First-principles data

half-Heusler TiFeSb by PBEsol → elastic constant C12 89.16 GPa, elastic constant C44 40.08 GPa, largest spin moment on one atom 1.012 μB, Poisson's ratio (Hill average) 0.336, longitudinal speed of sound in a polycrystal 5.233 km/s, transverse speed of sound in a polycrystal 2.603 km/s
Zn4ZrP2As2 (space group P4/mmm) by PBE → density of states within about 0.2 eV of the Fermi level 0.173 states/eV per atom
La4BiSb3 (space group Pm-3m, cubic), uniaxially strained by -0.75% along [001] by SevenNet-0 (machine-learned potential) → volume 35.4 Å³ per atom
RhCo4Ag (space group P-6) by MACE-MPA-0 (machine-learned potential) → elastic constant C44 51.48 GPa